compound	symmetry	case	theory	result
Sc4Te5Se	C2/m	-	r²SCAN+rVV10	average phonon frequency of the Sc atoms 178 cm⁻¹; average phonon frequency of the Te atoms 101 cm⁻¹; average phonon frequency of the Se atoms 129 cm⁻¹
SrCu2GeS4	P3221, trigonal	-	r²SCAN + SOC	thermoelectric power of the undoped crystal at 900 K -429 uV/K
WMoSe3S	P-6m2	-	r²SCAN+rVV10	volume 20 A^3/atom
Mg2CdTeSe2	Cmc21, orthorhombic	conduction electrons	HSE06 + SOC	Seebeck coefficient α for a doping density of 1e+18/cm³ at 600 K -366 uV/K; Seebeck coefficient α for a doping density of 1e+19/cm³ at 600 K -180 uV/K; Seebeck coefficient α for a doping density of 1e+20/cm³ at 600 K -55 uV/K